Co₄V₂SiGe₃ (Amm2) by HISS (remark: doubtful: it includes the strain energy of another functional's geometry) → energy of mixing ΔE_mix (reference states: Co₂VSi₂ and Co₂VGe₂, both in space group I4/mmm) -178.5 meV per atom
Co₂VSiGe (Cmcm) by HISS (remark: doubtful: it includes the strain energy of another functional's geometry) → energy of mixing ΔE_mix (reference states: Co₂VSi₂ and Co₂VGe₂, both in space group I4/mmm) -92.72 meV per atom